First-principles data

Calculations on C6H4BCl3N2S (space group C2/m) with HSE06+D3(BJ) yield a calculated energy band gap of 2.91 eV.